DFT results

[r2SCAN+rVV10] one adsorbed P atom on an Ir(100) substrate: shortest distance to an Ir atom at the transition state of the lowest-barrier hop = 2.21 Å, hTS of the easiest hop (zero at the clean surface's outermost atom) = 1.80 Å, QTAIM (Bader) charge at the saddle point of the lowest-barrier hop = 0.26 e, absolute value of the Hirshfeld-projected spin moment on the adatom, easiest-hop TS = 0.00 μ_B